Simulation summary

a-InGaZnO4, O atom (neighbours Zn at 1.92 Å (which has 4 O), In at 2.00 Å (4 O), In at 2.07 Å (6 O)), defect-free, melt-quenched sample 8, broadened by 1 eV, energy scale aligned to the experimental peak of ZnO by r2SCAN with half a core hole (remark: such values missed their lab check; a learned potential made the glass) -> oxygen K-edge XAS onset (0.25 Mb cross-section threshold) 531.38 eV, E_centroid (O K-edge XAS, 528–548 eV) 538.77 eV, O K-edge XANES peak energy (peak 1 of 4) 534.0 eV, hν at the 2nd of 4 O K-edge absorption maxima 537.5 eV, E_peak (O K-edge absorption, peak 3 of 4) 540.2 eV, oxygen K-edge absorption peak energy (4th of 4 peaks) 544.6 eV